Computed values

rhombohedral ordered Mg0.5Zn0.5O(11-20) (#160), film thickness 4.9 Å
functional: DFT (PBEsol)
ionization potential: 5.19 eV

monoclinic YNbO4(010), film thickness 10.9 Å
functional: DFT (PBEsol)
ionization potential: 7.11 eV